{"compound": "Cu2In2SnSb", "space_group": "#115", "method": "MACE-MPA-0 (machine-learned potential)", "elastic stiffness constant C44 [GPa]": 10.17, "Poisson's ratio (Voigt–Reuss–Hill average)": 0.390, "polycrystalline longitudinal elastic wave velocity v_l [km/s]": 3.160, "polycrystalline transverse sound velocity [km/s]": 1.344, "Debye temperature from elastic constants [K]": 159.2}
{"compound": "Mg5ScPd3Zn3", "space_group": "#44", "method": "HSE", "computed E_g [eV]": 0.00}
{"compound": "BaPt2BAs", "space_group": "#107", "method": "HSEsol", "atomic volume [Å^3/atom]": 19.4}
{"compound": "yttrium(III) sulfide", "space_group": "#164", "method": "r²SCAN", "formation energy from the elements [eV/atom]": -2.31, "experimental value": "Y2S3 (P21/m): formation enthalpy = -1180 kJ/mol (298 K)"}